formula	symmetry	system	method	result
W-Pt-Ga compound WPt<sub>6</sub>Ga	P4/mmm	-	DFT-r2SCAN	bulk modulus 260 GPa
Ir-Zn-Al compound Ir<sub>6</sub>ZnAl<sub>5</sub>	Cmmm	-	DFT-HSE06	calculated band gap 0.00 eV
Ta-Fe-Hg compound TaFe<sub>4</sub>Hg	F-43m	-	MACE-MPA-0 (machine-learned potential)	lowest optical phonon at the zone centre (negative if imaginary) 120.8 cm⁻¹
Cd6S2Se3Te	Pm	-0.8% uniaxial strain along [001]	PBEsol+D3	calculated smallest direct gap 0.416 eV
lanthanum tin bromide La<sub>2</sub>SnBr<sub>2</sub>	P-3m1	-	vdW-DF-C09	bulk modulus 31 GPa
Sr<sub>4</sub>PBiSe	I4mm	-	DFT-HSE06	calculated band gap 0.76 eV
CrCo2Ge	Fm-3m	-4.5% biaxial strain in the (110) plane	DFT (LDA)	orbital moment of the most magnetic element 0.004 μB; energy relative to the unstrained cell 74.66 meV/atom; mean in-plane stress, positive in tension -24.84 GPa
FeCo3Ni3	P63/m	-1.2% biaxial strain in the (0001) plane	PBEsol+DMFT	largest lasting moment of a d shell in the paramagnet 2.233 μB; largest instantaneous moment of a d shell 2.582 μB
barium lanthanum tin oxide BaLaSn<sub>2</sub>O<sub>6</sub>	P4/mmm	-	DFT-r2SCAN	formation energy -2.46 eV/atom
Ti5Ta4Ir	P4/mmm	-	DFT-PBEsol	volume 16.3 Å³/atom
AlB<sub>4</sub>NP<sub>4</sub>	R3m	-	DFT-r2SCAN	volume 12.0 Å³/atom
Y-Pd-In compound Y<sub>3</sub>Pd<sub>2</sub>In<sub>3</sub>	P-62m	(0001) biaxial strain, ε = -0.8%	r2SCAN+D3(BJ)	density of states within about 0.2 eV of the Fermi level 0.557 states/eV per atom; energy relative to the unstrained cell 1.333 meV/atom; mean in-plane stress, positive in tension -1.106 GPa